First-principles data

baddeleyite-type HfO2, carbon substituting for oxygen, on the O site with 3 Hf neighbours at a mean 2.08 Å, net spin 1 μB at charge +3 and 0 μB at charge +2 by HISS (remark: it has rearranged away from the named sites; one charge is never the lowest (negative U); the spin is unsure; such values missed their lab check) -> relaxation energy (charge +3, from the geometry of charge +2) 1.28 eV, Huang Rhys factor (charge +3, from the geometry of charge +2) 29, effective phonon energy (charge +3, along the +3/+2 configuration coordinate) 39 meV, relaxation energy (charge +2, from the geometry of charge +3) 1.20 eV, Huang Rhys factor (charge +2, from the geometry of charge +3) 28, effective phonon energy (charge +2, along the +3/+2 configuration coordinate) 37 meV
β-Si3N4, silicon antisite on the nitrogen site, on the N site with 3 Si neighbours at a mean 1.73 Å, net spin 1 μB at charge +2 and 0 μB at charge +1 by HSE (remark: such values missed their lab check) -> relaxation energy (charge +2, from the geometry of charge +1) 0.72 eV, Huang Rhys factor (charge +2, from the geometry of charge +1) 11, effective phonon energy (charge +2, along the +2/+1 configuration coordinate) 56 meV, relaxation energy (charge +1, from the geometry of charge +2) 0.87 eV, Huang Rhys factor (charge +1, from the geometry of charge +2) 12, effective phonon energy (charge +1, along the +2/+1 configuration coordinate) 67 meV